First-principles data

According to rev-vdW-DF2, the Al(CH<sub>3</sub>)<sub>2</sub>/Mo(321) adsorption system has a shortest adsorbate-to-substrate Al–Mo bond distance of 2.69 Å, a shortest adsorbate-to-substrate C–Mo bond distance of 2.26 Å, a largest Al-C bond length inside the adsorbate of 2.32 Å and a largest C-H bond length inside the adsorbate of 1.12 Å.